When a (110) slab of Cs$_5$HF$_4$ (I4/m) (6.7 Å film) is calculated with HSE12s, the calculated lowest direct bandgap is 3.793 eV.
We ran GGA-PBEsol on HfCaSb$_2$ (R$\bar{3}$m) and found that its DOS near E$_F$ (about ±0.4 eV) is 0.257 states/eV per atom.
We ran GAM on a (11$\bar{2}$0) slab of ZnRh$_2$Sr (R$\bar{3}$m) (10.9 Å film) (remark: doubtful: it includes the strain energy of another functional's geometry) and found that its surface energy is 0.87 J/m^2.
We ran GGA-PBEsol on a (0001) slab of D024 Ni$_3$Ti (14.4 Å film) and found that its surface energy is 2.44 J/m^2.
When the (100) surface of PbCd4Te5 (Imm2) (4.6 Å film) is calculated with GGA-PBEsol, the electron affinity (EA) is 3.46 eV.
When a (11$\bar{2}$0) slab of ordered In$_{0.75}$Ga$_{0.25}$As (P3m1) (4.2 Å film) is calculated with r²SCAN+D4, the IP is 5.61 eV.
When the (11-20) surface of BaPtZn (P63/mmc) (8.8 Å film) is calculated with HSE, the DOS near E$_F$ (about ±0.2 eV) is 0.359 states/eV per atom.
We ran OFR2 on Zr2V2C3N (C2/m) and found that its calculated VBM–CBM gap is 0.00 eV.
When Al substituting for In (next to 4 P) in In2Ga2P3As (Cm) (1 in 8) is calculated with SevenNet-l3i5 (machine-learned potential), the substitution energy E$_{sub}$ is -0.88 eV.
We ran r²SCAN on a neutral copper vacancy ($\mathrm{V_{Cu}}$) in CuIr$_3$ (C2/m) (36-atom cell) and found that its DOS near E$_F$ (about ±0.4 eV) is 0.883 states/eV per atom.
When the (11-20) surface of Nb4C2SiGe (P-6m2) (4.8 Å film) is calculated with PET-OMAD-S (machine-learned potential), the surface energy is 2.48 J/m^2.
When a (0001) slab of Ga$_4$Co$_3$ (R$\bar{3}$m) (19.2 Å film) is calculated with r²SCAN+rVV10, the work function φ is 4.88 eV.
We ran HSE on a slab cut parallel to the (100) plane of FeCuCa$_2$O$_3$S (about 8 Å thick) and found that its maximum atom-resolved spin moment is 4.009 μ_B.
When a niobium-for-hafnium substitution ($\mathrm{Nb_{Hf}}$) in SnZrHf (P31m) (1 in 9) is calculated with HSE, the DOS near E$_F$ (about ±0.4 eV) is 0.387 states/eV per atom.
When a (100) slab of TiCaN$_2$ (Pmmn) (5.4 Å film) is calculated with HISS, the IP is 4.39 eV.
We ran GGA-PBEsol on Sc$_6$AsS$_5$ (C2/m) and found that its DOS near E$_F$ (about ±0.4 eV) is 0.468 states/eV per atom, its Hill-averaged shear modulus G$_H$ is 59.72 GPa, its polycrystalline Young's modulus (Hill) is 150.9 GPa, its Poisson's ratio (Hill) is 0.263, its v$_L$ (polycrystal) is 6.824 km s⁻¹ and its v$_t$ (polycrystal) is 3.868 km s⁻¹.